DFT results

When VPd2Zn in No. 123 is calculated with SCAN, the calculated band gap is 0.00 eV.
When ordered In0.2Ga0.8Bi in No. 119 is calculated with HISS, the calculated band gap is 0.00 eV.
When ordered Sn0.5Si0.5O2 in No. 20 is calculated with DFT-HSE06, the calculated band gap is 4.89 eV.
We ran GW (G₀W₀@HSE06) on MgSc2ZrO6 in No. 146 and found that its calculated band gap is 7.12 eV.